{"formula": "ferroelectric o-phase (Pca21) Hf0.5Zr0.5O2 (001) layer between two grounded Ti-terminated TiN (111) contacts", "case": "8 cation planes thick, ordered alloy, rock-salt TiN strained to fit the film, abrupt single-domain model, polarization counted from cubic fluorite, with Ti in place of all the outermost cations at its top interface, polarized away from the top interface", "xc": "LDA on r2SCAN+rVV10 geometries", "remark": "the same calculation in HSE06 missed its lab check; the film became distorted at an interface", "electron barrier Φe at the interface with positive bound polarization charge [eV]": 0.32}